Simulation summary

Compound & Space group & Case & Functional & Remark & Result \\
\hline
C₈H₁₀ClNO & P1̄ & - & rVV10 & - & G_VRH 6.57 GPa; VRH Young's modulus 17.54 GPa; Poisson's ratio (Hill) 0.336 \\
InRhF₆ & R3̄ & - & LDA & - & G_VRH 28.53 GPa; VRH Young's modulus 75.39 GPa; elastic stiffness coefficient c11 99.28 GPa; elastic stiffness coefficient c12 42.76 GPa; elastic stiffness coefficient c13 62.27 GPa \\
Re₆IrCo & P4/mmm & - & MACE-MPA-0 (machine-learned potential) & - & G_VRH 182.2 GPa; VRH Young's modulus 464.7 GPa; elastic stiffness coefficient c11 607.2 GPa; elastic stiffness coefficient c12 192.3 GPa; elastic stiffness coefficient c13 240.9 GPa; elastic stiffness coefficient c33 536.8 GPa \\
BaLa2SnO6 & R-3 & - & MACE-MPA-0 (machine-learned potential) & - & G_VRH 42.74 GPa; VRH Young's modulus 111.0 GPa; elastic stiffness coefficient c11 186.7 GPa; elastic stiffness coefficient c12 85.28 GPa; elastic stiffness coefficient c13 39.13 GPa; elastic stiffness coefficient c33 144.7 GPa \\
AuCu2Al & P4/mmm & on the lattice of PdCu2Al & EAM (force field) & doubtful: it relaxed to a cell whose proportions differ from the given one's by over 8% & G_VRH 32.32 GPa; VRH Young's modulus 87.95 GPa; elastic stiffness coefficient c11 143.0 GPa; elastic stiffness coefficient c12 89.85 GPa; elastic stiffness coefficient c13 97.35 GPa; elastic stiffness coefficient c33 106.6 GPa \\
LiCu₂SbS₄ & I4̄2m & - & PET-MAD-S 1.6 (machine-learned potential) & - & G_VRH 23.42 GPa; VRH Young's modulus 61.75 GPa; elastic stiffness coefficient c11 72.81 GPa; elastic stiffness coefficient c12 45.41 GPa; elastic stiffness coefficient c13 48.66 GPa; elastic stiffness coefficient c33 80.54 GPa \\
Zn₄O₃Se & I4̄2m & - & PBEsol & - & G_VRH 34.46 GPa; VRH Young's modulus 94.09 GPa; elastic stiffness coefficient c11 150.1 GPa; elastic stiffness coefficient c12 104.5 GPa; elastic stiffness coefficient c13 104.1 GPa \\
Hf₂MnNi₂ & Immm & - & MACE-MPA-0 (machine-learned potential) & - & G_VRH 42.89 GPa; VRH Young's modulus 116.4 GPa; Poisson's ratio (Hill) 0.357; longitudinal sound speed in the polycrystalline material 4.140 km/s; shear sound speed (polycrystalline) 1.954 km/s; θD from the mean sound velocity 261.7 K \\